| Formula | Space group | Case | Functional | Remark | Result |
|---|---|---|---|---|---|
| Al$_3$Sc | Pm$\bar{3}$m | freestanding (100) thin film (t = 0.61 nm), 3 atomic layers, Al-terminated on both sides, ordered H adlayer of 6 atoms/nm² on the top surface | r²SCAN | - | geometry-optimised interlayer separation (layers 1 and 2 from the top) 2.066 Å; geometry-optimised interlayer separation (layers 2 and 3 from the top) 2.047 Å |
| NiAl | Pm$\bar{3}$m | freestanding (110) thin film (t = 3.04 nm), 15 atomic layers thick, top surface covered by an ordered oxygen overlayer at 8.6 atoms nm⁻² | r²SCAN | - | geometry-optimised interlayer separation (layers 1 and 2 from the top) 2.084 Å; geometry-optimised interlayer separation (layers 2 and 3 from the top) 2.015 Å; geometry-optimised interlayer separation (layers 3 and 4 from the top) 2.032 Å |
| Cu | Fm$\bar{3}$m | freestanding (110) thin film (t = 0.76 nm), 6 atomic layers thick, top surface covered by an ordered nitrogen overlayer at 5.5 atoms nm⁻² | r²SCAN | the adsorbed layer is unstable against desorbing as molecules | geometry-optimised interlayer separation (layers 1 and 2 from the top) 1.214 Å; geometry-optimised interlayer separation (layers 2 and 3 from the top) 1.333 Å; geometry-optimised interlayer separation (layers 3 and 4 from the top) 1.216 Å |
| Mo | Im$\bar{3}$m | freestanding (111) thin film (t = 0.91 nm), 10 ML thick | r²SCAN | - | geometry-optimised interlayer separation (layers 1 and 2 from the top) 0.711 Å; geometry-optimised interlayer separation (layers 2 and 3 from the top) 0.710 Å; geometry-optimised interlayer separation (layers 3 and 4 from the top) 1.039 Å |
| TiSi$_2$ | Fddd | freestanding (001) thin film (t = 1.07 nm), cell axes a, b, c in order of increasing length, atomic layers: 5, adsorbate: ordered atomic O on the top side, areal density: 5.1 atoms/nm² | r²SCAN | - | geometry-optimised interlayer separation (layers 1 and 2 from the top) 2.133 Å; geometry-optimised interlayer separation (layers 2 and 3 from the top) 2.136 Å; geometry-optimised interlayer separation (layers 3 and 4 from the top) 2.141 Å |
| MoP | P-6m2 | free-standing 0.8 nm thick (0001) film, 5 atomic layers, both faces Mo-terminated, with 5.5 O atoms/nm² adsorbed in an ordered layer on the top face | r²SCAN | - | geometry-optimised interlayer separation (layers 1 and 2 from the top) 1.505 Å; geometry-optimised interlayer separation (layers 2 and 3 from the top) 1.634 Å; geometry-optimised interlayer separation (layers 3 and 4 from the top) 1.666 Å |